Computed values

Q: What does r2SCAN+rVV10 give for the reaction Mo(CO)6 → Mo(CO)5* + CO* at a full inhibitor layer of trimethylamine (bound by NMe3 → C3H8N* + ½ H2; 3.3 per nm²) on Mo(110) (clean surface) (lateral cell area: 1.54 nm²)?
A: The Bader atomic charge of the C atom taking part in the reaction, at the transition state is 0.16 e.